Calculated properties

| compound | space group | method | remark | alloy formation enthalpy from the R$\bar{3}$m parent compounds Mn$_2$Co$_5$ and Fe$_2$Co$_5$ [meV per atom] |
|---|---|---|---|---|
| intermetallic Mn$_3$FeCo$_{10}$ | Pm | MACE-MPA-0 (machine-learned potential) | - | -5.104 |
| intermetallic MnFeCo$_5$ | P2/m | SOGGA | doubtful: it includes the strain energy of another functional's geometry | -11.36 |